Computed values

Compound & Symmetry & Theory & Remark & E_form [eV per atom] & measured \\
\hline
PdS2 & P-3m1 & SCAN & doubtful: it includes the strain energy of another functional's geometry & -0.26 & PdS2 (Pbca): formation enthalpy = -19.4 kcal/mol (298 K) \\
Cu6MnO8 & R-3m & PBEsol & doubtful: it includes the strain energy of another functional's geometry & -0.77 & - \\